Computed values

GGA-PBE predicts that ScInO3 (P6_3/mmc, no. 194) has a unit cell dimension a of 3.460 Å, a c-axis lattice parameter of 12.71 Å, a volumetric mass density of 5.238 g/cm^3 and a mean nearest-neighbour (NN) spacing of 2.102 Å.
GGA-PBEsol predicts that ScInAl2O6 (R3, no. 146) has a mean atomic volume of 10.3 A^3/atom.